DFT results

We ran DFT (r2SCAN) on Gd3Ge13Os4 (space group Pm-3n) and found that its per-atom electron population of the occupied Gd(5d) states is 2.1, its centroid of the occupied Gd 5d PDOS (EF = 0) is -3.18 eV, its per-atom electron population of the occupied Gd(4f) states is 7.1, its centroid of the occupied Gd 4f PDOS (EF = 0) is -5.25 eV, its per-atom electron population of the occupied Os(5d) states is 7.2 and its centroid of the occupied Os 5d PDOS (EF = 0) is -2.77 eV. When C15H15NO6S (space group P-1) is calculated with r2SCAN+rVV10, the per-atom electron population of the occupied C(2p) states is 2.7, the band center ε_2p − E_VBM of occupied C states is -4.52 eV, the per-atom electron population of the occupied H(1s) states is 0.7, the band center ε_1s − E_VBM of occupied H states is -4.95 eV, the per-atom electron population of the occupied O(2p) states is 4.6 and the band center ε_2p − E_VBM of occupied O states is -3.67 eV. We ran r2SCAN+rVV10 on C12H6Br4 (space group C2/c) and found that its per-atom electron population of the occupied C(2p) states is 3.0, its per-atom electron population of the occupied H(1s) states is 0.7, its band center ε_1s − E_VBM of occupied H states is -5.83 eV, its per-atom electron population of the occupied Br(4p) states is 5.1 and its band center ε_4p − E_VBM of occupied Br states is -2.30 eV. We ran r2SCAN+U on F8H2MoNa (space group Cccm) and found that its per-atom electron population of the occupied Mo(4d) states is 3.1, its band center ε_4d − E_VBM of occupied Mo states is -5.35 eV, its per-atom electron population of the occupied H(1s) states is 0.2, its band center ε_1s − E_VBM of occupied H states is -7.57 eV, its per-atom electron population of the occupied F(2p) states is 5.5 and its band center ε_2p − E_VBM of occupied F states is -4.20 eV. When Ga4HoTi2 (space group I4/mmm) is calculated with DFT (r2SCAN), the per-atom electron population of the occupied Ga(4p) states is 2.3 and the centroid of the occupied Ga 4p PDOS (EF = 0) is -3.07 eV. We ran DFT (r2SCAN) on Ir3Nd (space group R-3m) and found that its per-atom electron population of the occupied Nd(5d) states is 2.2, its centroid of the occupied Nd 5d PDOS (EF = 0) is -2.84 eV, its per-atom electron population of the occupied Ir(5d) states is 7.9 and its centroid of the occupied Ir 5d PDOS (EF = 0) is -3.03 eV. When Ba6IrIn2 (space group P21/c) is calculated with DFT (r2SCAN), the per-atom electron population of the occupied In(5p) states is 3.2 and the centroid of the occupied In 5p PDOS (EF = 0) is -0.72 eV. When KReF6 (space group R-3m) is calculated with DFT (r2SCAN), the per-atom electron population of the occupied K(3p) states is 6.0, the band center ε_3p − E_VBM of occupied K states is -12.34 eV, the per-atom electron population of the occupied Re(5d) states is 4.0, the band center ε_5d − E_VBM of occupied Re states is -5.13 eV, the per-atom electron population of the occupied F(2p) states is 5.5 and the band center ε_2p − E_VBM of occupied F states is -5.20 eV.